| Compound | Symmetry | Method | Remark | Relative energy vs. the Pmmm polymorph [meV per atom] |
|---|---|---|---|---|
| ordered Mg0.75Zn0.25O | Pm-3m | DFT (PBE) | - | -0.39 |
| CsPbI2Br | P4/mmm | WC | doubtful: it includes the strain energy of another functional's geometry | 2.15 |
| Pb2SSe | P4/mmm | LAK | - | 3.74 |
| MnCo3 | Pm-3m | MACE-MPA-0 (machine-learned potential) | not the ground state | -16.63 |
| beta1-Cu3Al | Fm-3m | SevenNet-0 (machine-learned potential) | - | -7.59 |